First-principles data

InMe3 adsorbed on GaAs(100)-(2×2), ending in As-S pairs, coverage 0.78 per nm², intact | r2SCAN+rVV10 (remark: at best metastable, as a reacted form is lower in r2SCAN+rVV10) | shortest interfacial In-S bond, adsorbate In to substrate S 2.85 Å | largest change in indium-carbon bond length on adsorption 0.024 Å